PBE+D3(BJ) predicts that TiWMoReS8 [No. 25] has an average bond length from Ti to its 6 closest atoms of 2.400 Å.
r2SCAN meta-GGA gives Ti2VW3N6 [Imm2] an average bond length from Ti to its 6 closest atoms of 2.156 Å.